Calculated properties

Si(100)-(2×1), with one H on each dimer atom, reaction Si-H* + Ru(tmm)(CO)3 → Si-Ru(CO)3(tmm·H)* (Ru(tmm)(CO)3 = tricarbonyl(trimethylenemethane)ruthenium) at a full inhibitor layer of butylphosphonic acid (bound by BuPO3H2 + H* → PC4H10O3* + H2; 5.1 per nm²), 1.18 nm² cell, gas at 10 Pa; transition-state theory on HSE06-D3(BJ)//r²SCAN+rVV10 (remark: not checked against measurements; a surface atom is drawn up, over an unknown barrier; from a constrained structure, not a true saddle; its electronic state is in doubt; other bonds change too; with estimated vibrations); base-10 logarithm of the unimolecular rate constant from the adsorbed state in s⁻¹ at 250 °C: -48.5
β-Si3N4(0001) with 6.0 OH and 6.0 NH per nm², reaction O-[C4H12NSi]* + MoO2Cl2 → O-MoOCl2(O[C4H12NSi])* at a full inhibitor layer of bis(dimethylamino)dimethylsilane (bound by SiMe2(NMe2)2 + H* → SiC4H12N* + C2H7N; 2.0 per nm²), less one molecule per cell,, 1.50 nm² cell, gas at 10 Pa; transition-state theory on optB88-vdW//r²SCAN+rVV10 (remark: not checked against measurements; the slab has a lower form; with estimated vibrations); base-10 logarithm of the unimolecular rate constant from the adsorbed state in s⁻¹ at 400 °C: -4.6
OH-terminated amorphous SiO2 (4.1 OH nm⁻²), reaction WF6 → WF5* + F* at a full inhibitor layer of bis(dimethylamino)dimethylsilane (bound by SiMe2(NMe2)2 + H* → SiC4H12N* + C2H7N; 2.1 per nm²), 10 Pa gas pressure, 1.45 nm² cell; transition-state theory on rev-vdW-DF2//r²SCAN+rVV10 (remark: not checked against measurements; an unconfirmed saddle; one patch of a glass that a learned potential made; the slab has a lower form; with estimated vibrations); base-10 logarithm of the unimolecular rate constant from the adsorbed state in s⁻¹ at 400 °C: -1.6
OH-terminated amorphous HfO2 (6.7 OH nm⁻²), reaction [C6H5N]H* + Hf(NMe2)4 → [C6H5N]Hf(NMe2)3* + HNMe2 (Hf(NMe2)4 = tetrakis(dimethylamido)hafnium) at a full inhibitor layer of aniline (bound by aniline + OH* → C6H6N* + H2O; 4.2 per nm²), less one molecule per cell,, 10 Pa gas pressure, 1.19 nm² cell; transition-state theory on rev-vdW-DF2//r²SCAN+rVV10 (remark: not checked against measurements; one patch of a glass that a learned potential made; with estimated vibrations); base-10 logarithm of the unimolecular rate constant from the adsorbed state in s⁻¹ at 250 °C: -2.5
bare Cu(111) surface, reaction Ru(tmm)(CO)3 → Ru(tmm)(CO)2* + CO* (Ru(tmm)(CO)3 = tricarbonyl(trimethylenemethane)ruthenium) at a full inhibitor layer of aniline (bound by aniline → C6H6N* + ½ H2; 5.4 per nm²), less one molecule per cell,, 10 Pa gas pressure, 1.48 nm² cell; transition-state theory on rev-vdW-DF2//r²SCAN+rVV10 (remark: not checked against measurements; a surface atom is drawn up, over an unknown barrier; from a constrained structure, not a true saddle; with estimated vibrations); base-10 logarithm of the unimolecular rate constant from the adsorbed state in s⁻¹ at 250 °C: -16.8
bare Ru(0001) surface, reaction Hf(NEtMe)4 → Hf(NEtMe)3* + NEtMe* (Hf(NEtMe)4 = tetrakis(ethylmethylamido)hafnium) at a full inhibitor layer of bis(dimethylamino)dimethylsilane (bound by SiMe2(NMe2)2 → SiC6H17N2* + ½ H2; 1.9 per nm²), less one molecule per cell,, 10 Pa gas pressure, 1.57 nm² cell; transition-state theory on rev-vdW-DF2//r²SCAN+rVV10 (remark: not checked against measurements; an unconfirmed saddle; with estimated vibrations); base-10 logarithm of the unimolecular rate constant from the adsorbed state in s⁻¹ at 250 °C: -3.1
amorphous TiO2 with 4.1 OH per nm², reaction O-[C5H13O2Si]* + HfCl4 → O-HfCl3* + [C5H13O2Si]Cl* at a full inhibitor layer of trimethoxy(propyl)silane (bound by Si(nPr)(OMe)3 + H* → SiC5H13O2* + CH4O; 2.0 per nm²), less one molecule per cell,, 1.46 nm² cell, gas at 10 Pa; transition-state theory on optB88-vdW//r²SCAN+rVV10 (remark: not checked against measurements; one patch of a glass that a learned potential made; with estimated vibrations); base-10 logarithm of the unimolecular rate constant from the adsorbed state in s⁻¹ at 250 °C: -0.4
bare W(110) surface, reaction MoO2(acac)2 → C10H13MoO6* + H* (by C-H scission; MoO2(acac)2 = bis(acetylacetonato)dioxomolybdenum), 10 Pa gas pressure, 1.48 nm² cell; transition-state theory on optB88-vdW//r²SCAN+rVV10 (remark: r2SCAN+rVV10 missed its lab check on sticking probabilities; other bonds change too; the adsorbed molecule has a nearly broken bond); base-10 logarithm of the unimolecular rate constant from the adsorbed state in s⁻¹ at 250 °C: 12.7
Cu2O(100) with a bridging OH density of 5.6 nm⁻², as a model of the native oxide on Cu, reaction [C4H12NSi]* + Ru(tmm)(CO)3 → [C4H12NSi]Ru(tmm)(CO)2* + CO (Ru(tmm)(CO)3 = tricarbonyl(trimethylenemethane)ruthenium) at a full inhibitor layer of bis(dimethylamino)dimethylsilane (bound by SiMe2(NMe2)2 + H* → SiC4H12N* + C2H7N; 1.4 per nm²), 10 Pa gas pressure, 1.43 nm² cell; transition-state theory on HSE06-D3(BJ)//r²SCAN+rVV10 (remark: not checked against measurements; an unconfirmed saddle; with estimated vibrations); base-10 logarithm of the unimolecular rate constant from the adsorbed state in s⁻¹ at 250 °C: -9.3
OH-terminated amorphous Ta2O5 (4.7 OH nm⁻²), reaction O-H* + MoO2Cl2 → O-MoOCl2(OH)*, 10 Pa gas pressure, 1.27 nm² cell; transition-state theory on ωB97M-V//r²SCAN+rVV10 (remark: r2SCAN+rVV10 missed its lab check on sticking probabilities; a lower path may exist; a proton moves first, over the path's highest saddle; includes a surface proton's move; one patch of a glass that a learned potential made; other bonds change too; the slab has a lower form); base-10 logarithm of the unimolecular rate constant from the adsorbed state in s⁻¹ at 250 °C: 11.1
OH-terminated amorphous Al2O3 (7.2 OH nm⁻²), reaction [C5HF6O2]* + MoCl5 → Cl* + [C5HF6O2]MoCl4 at a full inhibitor layer of hexafluoroacetylacetone (enol) (bound by Hhfac + OH* → C5HO2F6* + H2O; 2.7 per nm²), less one molecule per cell,, 10 Pa gas pressure, 1.11 nm² cell; transition-state theory on HSE06-D3(BJ)//r²SCAN+rVV10 (remark: not checked against measurements; from a constrained structure, not a true saddle; one patch of a glass that a learned potential made; the slab has a lower form; the true top may be higher; with estimated vibrations); base-10 logarithm of the unimolecular rate constant from the adsorbed state in s⁻¹ at 400 °C: 1.8
amorphous MoO3 with 4.1 OH/nm² (model of the native oxide on Mo), reaction O-[C3H9Si]* + MoO2Cl2 → O-MoOCl2(O[C3H9Si])* at a full inhibitor layer of (dimethylamino)trimethylsilane (bound by SiMe3(NMe2) + H* → SiC3H9* + C2H7N; 2.7 per nm²), less one molecule per cell,, 10 Pa gas pressure, 1.46 nm² cell; transition-state theory on optB88-vdW//r²SCAN+rVV10 (remark: not checked against measurements; from a constrained structure, not a true saddle; one patch of a glass that a learned potential made; with estimated vibrations); base-10 logarithm of the unimolecular rate constant from the adsorbed state in s⁻¹ at 400 °C: -5.1
native oxide of tungsten, modeled as amorphous WO3 with 4.1 OH per nm², reaction Ru(cymene)(chd) → C16H21Ru* + H* (by C-H scission; Ru(cymene)(chd) = (1,3-cyclohexadiene)(p-cymene)ruthenium), 10 Pa gas pressure, 1.46 nm² cell; transition-state theory on rev-vdW-DF2//r²SCAN+rVV10 (remark: this method missed its lab check on sticking probabilities; a lower path may exist; an electron probably moves on adsorption; one patch of a glass that a learned potential made; the adsorbed molecule is an ion; with estimated vibrations); base-10 logarithm of the unimolecular rate constant from the adsorbed state in s⁻¹ at 250 °C: 0.5
hydroxylated m-ZrO2(-111) surface (4.5 bridging OH/nm²), reaction MoCl5 → MoCl4* + Cl* at a full inhibitor layer of (dimethylamino)trimethylsilane (bound by SiMe3(NMe2) + H* → SiC3H9* + C2H7N; 3.0 per nm²), less one molecule per cell,, 10 Pa gas pressure, 1.33 nm² cell; transition-state theory on rev-vdW-DF2//r²SCAN+rVV10 (remark: not checked against measurements; with estimated vibrations); base-10 logarithm of the unimolecular rate constant from the adsorbed state in s⁻¹ at 400 °C: 9.4
bare Pt(111) surface, reaction AcOH → C2H3O2* + H* (by C-H scission; AcOH = acetic acid), 10 Pa gas pressure, 1.07 nm² cell; transition-state theory on optB88-vdW//r²SCAN+rVV10 (remark: r2SCAN+rVV10 missed its lab check on sticking probabilities; its electronic state is in doubt; with estimated vibrations); base-10 logarithm of the unimolecular rate constant from the adsorbed state in s⁻¹ at 250 °C: 2.5
bare Mo(110) surface, reaction MoO2(acac)2 → MoO(acac)2* + O* (MoO2(acac)2 = bis(acetylacetonato)dioxomolybdenum) at a full inhibitor layer of butanethiol (bound by BuSH → C4H9S* + ½ H2; 5.9 per nm²), 10 Pa gas pressure, 1.54 nm² cell; transition-state theory on optB88-vdW//r²SCAN+rVV10 (remark: not checked against measurements; from a constrained structure, not a true saddle; with estimated vibrations); base-10 logarithm of the unimolecular rate constant from the adsorbed state in s⁻¹ at 250 °C: -43.8
bare Co(0001), reaction Ru(EtCp)2 → Ru(EtCp)* + EtCp* (Ru(EtCp)2 = bis(ethylcyclopentadienyl)ruthenium) at a full inhibitor layer of butanethiol (bound by BuSH → C4H9S* + ½ H2; 6.1 per nm²), 1.47 nm² cell, gas at 10 Pa; transition-state theory on optB88-vdW//r²SCAN+rVV10 (remark: not checked against measurements; a surface atom is drawn up, over an unknown barrier; from a constrained structure, not a true saddle; the top may be a constrained point on the way into the layer; with estimated vibrations); base-10 logarithm of the unimolecular rate constant from the adsorbed state in s⁻¹ at 250 °C: -30.7
clean (100) surface of TiN, reaction [C5H7O2]* + MoOF4 → F* + [C5H7O2]MoOF3* at a full inhibitor layer of acetylacetone (enol) (bound by Hacac → C5H7O2* + ½ H2; 3.4 per nm²), 10 Pa gas pressure, 1.78 nm² cell; transition-state theory on optB88-vdW//r²SCAN+rVV10 (remark: not checked against measurements; each molecule is taken to wait as the bound ion; its electronic state is in doubt; the adsorbed precursor is ionized, so this holds only at about one per cell; with estimated vibrations); base-10 logarithm of the unimolecular rate constant from the adsorbed state in s⁻¹ at 400 °C: -1.5